When the reaction Si-Si + HBr → Si-Br + H-Si of one molecule with one Si-Si bond in amorphous H12Si108 (a-Si:H, 10 at.% H) (at one 2.43 Å bond picked for a low transition state, with the attacked Si bonded to 4 Si, and the leaving Si to 4 Si at angles of 94°, 104° and 126° to the bond, with the molecule beside it, before it reacts) is calculated with r2SCAN+rVV10 (remark: a learned potential made the glass), the distance between the attacked and leaving Si atoms is 2.45 Å, the Si(attacked)–Br(molecule) distance is 3.55 Å, the internuclear distance r from the transferred H to the Br of the attacking molecule is 1.44 Å and the distance between the leaving-group silicon and the transferring hydrogen is 2.86 Å.

When the reaction Si-Si + HBr → Si-Br + H-Si of one molecule with one Si-Si bond in amorphous Si40O70 cell representing SiOₓ at x = 1.75 (at one 2.32 Å bond picked for a low transition state, with the attacked Si bonded to 3 O and 1 Si, and the leaving Si to 3 O and 1 Si at angles of 104°, 114° and 115° to the bond, in the product) is calculated with r2SCAN+rVV10 (remark: the glass is a bond-switching model; other bonds change too), the distance between the attacked and leaving Si atoms is 3.10 Å, the Si(attacked)–Br(molecule) distance is 2.41 Å, the internuclear distance r from the transferred H to the Br of the attacking molecule is 2.53 Å and the distance between the leaving-group silicon and the transferring hydrogen is 1.48 Å.